- Au2HgCl3I (#1): DFT-PBEsol (remark: doubtful: it relaxed to a cell whose proportions differ from the given one's by over 8%) m_e* 1.00 m_e